Computed values

HSE06 hybrid DFT predicts that Nb_Zr in rhombohedral lead zirconate titanate 50/50 (Pb2ZrTiO6) (space group R3m, #160) has a Nb–O nearest-neighbour bond length for charge +1 of 1.86 Å, an off-center displacement of Nb (charge state +1) of 0.01 Å, a Nb–O nearest-neighbour bond length for charge 0 of 1.85 Å, an off-center displacement of Nb (charge state 0) of 0.04 Å, a Nb–O nearest-neighbour bond length for charge -1 of 1.88 Å and an off-center displacement of Nb (charge state -1) of 0.06 Å. HSE06 hybrid DFT gives Nb_Zr in polar orthorhombic zirconium(IV) oxide a Nb–O nearest-neighbour bond length for charge +1 of 1.88 Å, an off-center displacement of Nb (charge state +1) of 0.02 Å, a Nb–O nearest-neighbour bond length for charge 0 of 2.04 Å, an off-center displacement of Nb (charge state 0) of 0.03 Å, a Nb–O nearest-neighbour bond length for charge -1 of 2.14 Å and an off-center displacement of Nb (charge state -1) of 0.05 Å.